First-principles data

DFT (r2SCAN) gives Mn3Pd4 in C2/m (remark: not the ground state) a mean atomic volume of 15.2 Å3/atom.